Calculated properties

BiMnO3 [C2/c] by r2SCAN+U -> hydrostatic pressure coefficient of the energy gap -58.4 meV/GPa, calculated volumetric deformation potential of the energy gap 5.93 eV, calculated logarithmic volume derivative of the minimum direct bandgap 5.60 eV, normalized volume derivative of the magnetic moment, (V/M)(dM/dV) 0.14, bulk modulus −V(∂P/∂V) 102 GPa
C₈H₁₀ClN₃O [P-1, No. 2] by r2SCAN+rVV10 -> hydrostatic pressure coefficient of the energy gap -63.3 meV/GPa, calculated volumetric deformation potential of the energy gap 0.85 eV, calculated logarithmic volume derivative of the minimum direct bandgap 0.97 eV, bulk modulus −V(∂P/∂V) 13.4 GPa
PdIrF₆ [P-31c, No. 163] by DFT-r2SCAN -> hydrostatic pressure coefficient of the energy gap -29.2 meV/GPa, calculated volumetric deformation potential of the energy gap 1.49 eV, calculated logarithmic volume derivative of the minimum direct bandgap 1.17 eV, normalized volume derivative of the magnetic moment, (V/M)(dM/dV) 0.36, bulk modulus −V(∂P/∂V) 51.1 GPa
ThSe2Cl2 [C2/m] by r2SCAN+rVV10 -> hydrostatic pressure coefficient of the energy gap -208 meV/GPa, calculated volumetric deformation potential of the energy gap 3.85 eV, calculated logarithmic volume derivative of the minimum direct bandgap 3.49 eV, bulk modulus −V(∂P/∂V) 18.5 GPa
Dy₄B₆O₁₅ [C2/c, No. 15] by DFT-r2SCAN (remark: 4f levels left out) -> hydrostatic pressure coefficient of the energy gap 1.8 meV/GPa, calculated volumetric deformation potential of the energy gap -0.31 eV, calculated logarithmic volume derivative of the minimum direct bandgap -0.16 eV, bulk modulus −V(∂P/∂V) 171 GPa
PtTeBr₂ [P-1, No. 2] by r2SCAN+rVV10 -> hydrostatic pressure coefficient of the energy gap -276 meV/GPa, calculated volumetric deformation potential of the energy gap 5.69 eV, calculated logarithmic volume derivative of the minimum direct bandgap 1.87 eV, bulk modulus −V(∂P/∂V) 20.6 GPa
CaBi₂O₄ [C2/m, No. 12] by DFT-r2SCAN -> hydrostatic pressure coefficient of the energy gap -29.9 meV/GPa, calculated volumetric deformation potential of the energy gap 1.38 eV, bulk modulus −V(∂P/∂V) 46.2 GPa
C12H12CaN2O8 [P21/c] by r2SCAN+rVV10 -> hydrostatic pressure coefficient of the energy gap -58.0 meV/GPa, calculated volumetric deformation potential of the energy gap 1.18 eV, calculated logarithmic volume derivative of the minimum direct bandgap 1.22 eV, bulk modulus −V(∂P/∂V) 20.3 GPa
bradleyite (Na₃Mg(CO₃)(PO₄)) by DFT-r2SCAN -> hydrostatic pressure coefficient of the energy gap 65.4 meV/GPa, calculated volumetric deformation potential of the energy gap -4.40 eV, calculated logarithmic volume derivative of the minimum direct bandgap -4.44 eV, bulk modulus −V(∂P/∂V) 67.3 GPa
Ba2P3 [P21/c] by r2SCAN+rVV10 -> hydrostatic pressure coefficient of the energy gap -49.4 meV/GPa, calculated volumetric deformation potential of the energy gap 1.91 eV, calculated logarithmic volume derivative of the minimum direct bandgap 1.17 eV, bulk modulus −V(∂P/∂V) 38.8 GPa
ZrTe₃O₈ [Ia-3, No. 206] by DFT-r2SCAN -> hydrostatic pressure coefficient of the energy gap -11.5 meV/GPa, calculated volumetric deformation potential of the energy gap 0.36 eV, calculated logarithmic volume derivative of the minimum direct bandgap 0.36 eV, bulk modulus −V(∂P/∂V) 31.5 GPa
MnInGaF₆ [P312, No. 149] by r2SCAN+U -> hydrostatic pressure coefficient of the energy gap -146 meV/GPa, calculated volumetric deformation potential of the energy gap 4.83 eV, normalized volume derivative of the magnetic moment, (V/M)(dM/dV) 0.00, bulk modulus −V(∂P/∂V) 33.0 GPa